DFT results

compound & system & theory & remark & result \\
\hline
a Ga vacancy near the interface of Si3N4 on the polar faces of Al0.25Ga0.75N & 5.8 Å into the Al0.25Ga0.75N from interface 1, the metal face, (0001), of Al0.25Ga0.75N against Si3N4, at a site bonded to 4 N & TASK & one site in one model; the same calculation in HSE06 missed its lab check & ε(0/-1) − E_VBM, Al₀.₂₅Ga₀.₇₅N 1.05 eV; ε(-1/-2) − E_VBM, Al₀.₂₅Ga₀.₇₅N 1.47 eV; ε(-2/-3) − E_VBM, Al₀.₂₅Ga₀.₇₅N 1.97 eV \\
Al vacancy near the interface of a SiO₂ layer on the polar faces of Al₀.₂₅Ga₀.₇₅N & 3.1 Å into the Al0.25Ga0.75N from interface 1, the metal face, (0001), of Al0.25Ga0.75N against SiO2, at a site bonded to 4 N & hybrid DFT (HSE06) & one site in one model; a metastable level; the defect moves or rebonds away from this site; a broken-symmetry spin state; this method missed its lab check & ε(+2/+1) − E_VBM, Al₀.₂₅Ga₀.₇₅N 0.60 eV; E_CBM(Al₀.₂₅Ga₀.₇₅N) − ε(+2/+1) 3.12 eV; defect level (+2/+1) above EV of a-SiO₂ 1.54 eV; trap depth below the conduction band of amorphous SiO₂, +2/+1 transition 5.94 eV \\
O vacancy with 2 N in place of 2 O beside it near the interface of Al2O3 on Al0.25Ga0.75N(0001) & 0.8 Å into the amorphous Al2O3 from interface 1, the Ga face, (0001), of Al0.25Ga0.75N against Al2O3 & DFT (r2SCAN) & one site in one model; one charge is only metastable; the same calculation in HSE06 missed its lab check & ε(0/-1) − E_VBM, Al₀.₂₅Ga₀.₇₅N 2.93 eV; ε(0/-2) − E_VBM, Al₀.₂₅Ga₀.₇₅N 2.92 eV; ε(-1/-2) − E_VBM, Al₀.₂₅Ga₀.₇₅N 2.91 eV \\
V_Ga close to the coherent Al₀.₂₅Ga₀.₇₅N/GaN(0001) heterointerface, Al₀.₂₅Ga₀.₇₅N strained to GaN & 1.6 Å into the GaN from interface 2, the N face, (000-1), of GaN against Al0.25Ga0.75N, at a site bonded to 4 N & hybrid DFT (HSE06) & one site in one model; this method missed its lab check & ε(-1/-2) − E_VBM, Al₀.₂₅Ga₀.₇₅N 2.01 eV; E_CBM(Al₀.₂₅Ga₀.₇₅N) − ε(-1/-2) 1.71 eV; ε(-2/-3) − E_VBM, GaN 2.23 eV; E_CBM(GaN) − ε(-2/-3) 0.99 eV; ε(-2/-3) − E_VBM, Al₀.₂₅Ga₀.₇₅N 2.42 eV; E_CBM(Al₀.₂₅Ga₀.₇₅N) − ε(-2/-3) 1.29 eV \\